First-principles data

nitrogen-doped polar orthorhombic Hf0.5Zr0.5O2 (space group Pca2_1), N on 6.25% of anion sites, compensating V_O on 3.12% of O sites, fully relaxed (zero stress), one Hf16Zr16O58N4 SQS realization, single ferroelectric domain, Voigt axes 1 ∥ long lattice vector and 3 ∥ P counted from fluorite by r2SCAN (remark: not checked against measurements; functionals disagree widely) => piezoelectric coefficient e33 -0.29 C/m²
w-Al0.75Sc0.25N:B with B at 8.33% of cation sites, (0001) film, +3% epitaxial strain, one Al32Sc12B4N48 SQS supercell, single-domain state by LDA (remark: not checked against measurements) => piezoelectric coefficient e33 3.62 C/m², piezoelectric coefficient e31 -0.56 C/m², piezoelectric coefficient e15 -0.08 C/m², effective thin-film piezoelectric coefficient e31,f -3.43 C/m²
wurtzite Al0.67Sc0.33N with Y on 2.08% of the cation sites, stress-free, one quasi-random Al31Sc16YN48 cell, single domain by PBEsol (remark: not checked against measurements) => piezoelectric coefficient e33 2.73 C/m², piezoelectric coefficient e31 -0.76 C/m², piezoelectric coefficient e15 -0.26 C/m², effective thin-film piezoelectric coefficient e31,f -2.77 C/m²
wz-GaN:Mg,Zr with 8.33% Mg and 8.33% Zr as percentages of all cation sites, zero stress, one Ga40Mg4Zr4N48 special quasirandom structure (SQS), single-domain by PBEsol (remark: not checked against measurements) => piezoelectric coefficient e33 1.24 C/m², piezoelectric coefficient e31 -0.49 C/m², piezoelectric coefficient e15 -0.30 C/m², effective thin-film piezoelectric coefficient e31,f -0.91 C/m²